Simulation summary

compound & system & method & remark & result \\
\hline
OH-terminated amorphous SiO$_{2}$ (4.1 OH nm⁻²) & reaction O-[C10H23Si]* + MoCl5 → O-MoCl4* + [C10H23Si]Cl at a full inhibitor layer of (dimethylamino)dimethyl(octyl)silane (bound by SiMe2(nOct)(NMe2) + H* → SiC10H23* + C2H7N; 2.8 per nm²), less one molecule per cell,, 1.45 nm² surface unit cell, gas-phase pressure of 10 Pa & transition-state theory on optB88-vdW//r²SCAN+rVV10 & not checked against measurements; one patch of a glass that a learned potential made; the reference layer relaxed to a lower form; the slab has a lower form; with estimated vibrations & log10 of the rate constant from the adsorbed state in s⁻¹ at 400 °C -10.2 \\
clean (0001) facet of Ru & reaction HfCp2Me2 → Hf(C5H5)Me2* + C5H5* (HfCp2Me2 = bis(cyclopentadienyl)dimethylhafnium) at a full inhibitor layer of bis(dimethylamino)dimethylsilane (bound by SiMe2(NMe2)2 → SiC6H17N2* + ½ H2; 1.9 per nm²), less one molecule per cell,, 1.57 nm² surface unit cell, gas-phase pressure of 10 Pa & transition-state theory on rev-vdW-DF2//r²SCAN+rVV10 & not checked against measurements; an unconfirmed saddle; with estimated vibrations & log10 of the rate constant from the adsorbed state in s⁻¹ at 250 °C 2.7 \\
clean (110) facet of W & reaction [C6H5N]H* + SiH(NMe2)3 → [C6H5N]SiH(NMe2)2* + HNMe2 (SiH(NMe2)3 = tris(dimethylamino)silane) at a full inhibitor layer of aniline (bound by aniline → C6H6N* + ½ H2; 2.7 per nm²), 1.48 nm² surface unit cell, gas-phase pressure of 10 Pa & transition-state theory on rev-vdW-DF2//r²SCAN+rVV10 & not checked against measurements; with estimated vibrations & log10 of the rate constant from the adsorbed state in s⁻¹ at 250 °C -8.7 \\
Si(100)-(2×1) with Cl-Si-Si-Cl surface dimers (one Cl per dimer atom) & reaction RuCp2 → Ru(C5H5)* + C5H5* (opening one of the surface's Si-Si bonds; RuCp2 = bis(cyclopentadienyl)ruthenium), 1.18 nm² surface unit cell, gas-phase pressure of 10 Pa & transition-state theory on HSE06-D3(BJ)//r²SCAN+rVV10 & r2SCAN+rVV10 missed its lab check on sticking probabilities; with estimated vibrations & log10 of the rate constant from the adsorbed state in s⁻¹ at 250 °C -23.5 \\
β-Si$_{3}$N$_{4}$(0001) with Si-H and NH surface densities of 6.0 and 6.0 nm⁻² & reaction N-H* + RuCp2 → N-Ru(C5H5)* + CpH (RuCp2 = bis(cyclopentadienyl)ruthenium), 1.50 nm² surface unit cell, gas-phase pressure of 10 Pa & transition-state theory on ωB97M-V//r²SCAN+rVV10 & r2SCAN+rVV10 missed its lab check on sticking probabilities; with estimated vibrations & log10 of the rate constant from the adsorbed state in s⁻¹ at 250 °C -19.9 \\
bare Rh(111) & reaction Ru(EtCp)2 → Ru(EtCp)* + EtCp* (Ru(EtCp)2 = bis(ethylcyclopentadienyl)ruthenium) at a full inhibitor layer of butanethiol (bound by BuSH → C4H9S* + ½ H2; 7.0 per nm²), less one molecule per cell,, 0.99 nm² cell, gas at 10 Pa & transition-state theory on rev-vdW-DF2//r²SCAN+rVV10 & not checked against measurements; a surface atom is drawn up, over an unknown barrier; from a constrained structure, not a true saddle; its electronic state is in doubt; r2SCAN+rVV10's magnetism here may be an artefact; the reference layer relaxed to a lower form; with estimated vibrations & log10 of the rate constant from the adsorbed state in s⁻¹ at 250 °C -40.7 \\
clean (110) facet of Mo & reaction Si(OH)(OtBu)3 → Si(OtBu)3* + OH* (Si(OH)(OtBu)3 = tris(tert-butoxy)(hydroxy)silane) at a full inhibitor layer of butanethiol (bound by BuSH → C4H9S* + ½ H2; 5.9 per nm²), 1.54 nm² surface unit cell, gas-phase pressure of 10 Pa & transition-state theory on rev-vdW-DF2//r²SCAN+rVV10 & not checked against measurements; a structure isn't fully relaxed; a surface atom is drawn up, over an unknown barrier; from a constrained structure, not a true saddle; with estimated vibrations & log10 of the rate constant from the adsorbed state in s⁻¹ at 250 °C -76.6 \\
aminated m-HfO$_{2}$(001) (3.8 μ-NH$_{2}$ and 3.8 μ-OH per nm²) & reaction O-H* + HfCl4 → O-HfCl3* + HCl at a full inhibitor layer of butanethiol (bound by BuSH + NH2* → C4H9S* + NH3; 3.8 per nm²), 1.06 nm² surface unit cell, gas-phase pressure of 10 Pa & transition-state theory on rev-vdW-DF2//r²SCAN+rVV10 & not checked against measurements; from a constrained structure, not a true saddle; the slab has a lower form; the top is only an upper limit; the top may be a constrained point on the way into the layer; with estimated vibrations & log10 of the rate constant from the adsorbed state in s⁻¹ at 250 °C 4.7; log10 of the reaction probability per surface collision at 250 °C -10.1 \\